DFT-r2SCAN gives Ag4SrAs2 (R-3m) a calculated band gap of 0.00 eV.
DFT-PBEsol gives Zn2ScIn3O8 (zinc scandium indium oxide) (R-3m) a heat of formation of -1.90 eV/atom.
DFT-PBEsol gives HfAg5 (P4/mmm) (+2% biaxial strain in the (001) plane) an average DOS within approximately ±0.2 eV of the Fermi level of 0.554 states/eV per atom and a direction-averaged in-plane stress σ_ip (positive for tension) of 1.320 GPa.
DD-r2SCANH gives MgSiO3 post-perovskite (Cmcm) a calculated band gap of 9.00 eV. When MgSiO3 (enstatite, Pbca) is measured, the band gap is 8.8 eV (300 K, normal-incidence specular reflectance).